Q: What does r2SCAN+rVV10 give for a shorted capacitor of wurtzite GaN (0001) between Nb(110) electrodes (8 cation planes thick, bcc Nb strained to fit the film, single domain, planes counted from the interface that the polarization points away from) (remark: not checked against measurements; an electrode reconstructed; an interface reacted)?
A: The mean cation Bader charge in cation plane 7 is 1.38 e and the mean cation Bader charge in cation plane 8 is 0.20 e.

Q: What does r2SCAN+rVV10 give for the short-circuited Fe/BaTiO3/Fe heterostructure (tetragonal P4mm film, all layers (001)-oriented) (16 cation planes thick, ending in TiO2 below and BaO above, bcc Fe strained to fit the film, abrupt single-domain model, polarized away from the top interface, planes counted from the interface that the polarization points away from) (remark: not checked against measurements)?
A: The mean cation Bader charge in cation plane 7 is 1.56 e, the mean cation Bader charge in cation plane 8 is 2.29 e, the mean cation Bader charge in cation plane 9 is 1.56 e, the mean cation Bader charge in cation plane 10 is 2.29 e, the mean cation Bader charge in cation plane 11 is 1.56 e and the mean cation Bader charge in cation plane 12 is 2.29 e.

Q: What does r2SCAN+rVV10 give for a short-circuited Ta(111)/wurtzite Al0.86Sc0.14N(0001)/Ta(111) capacitor (8 cation planes thick, ordered alloy with zigzag chains of the rarer cation, bcc Ta strained to fit the film, abrupt single-domain model, planes counted from the interface that the polarization points away from) (remark: not checked against measurements; an electrode reconstructed)?
A: The mean cation Bader charge in cation plane 7 is 2.32 e and the mean cation Bader charge in cation plane 8 is 1.95 e.

Task: estimate the r2SCAN+rVV10 result for a shorted capacitor of polar (Pca21) HfO2 (001) between W(110) electrodes (8 cation planes thick, bcc W strained to fit the film, abrupt single-domain model, polarization counted from cubic fluorite, with 1/2 O removed for each outermost cation at its top interface, polarized away from the top interface, planes counted from the interface that the polarization points away from) (remark: not checked against measurements).
Answer: mean cation Bader charge in cation plane 7 2.65 e and mean cation Bader charge in cation plane 8 2.28 e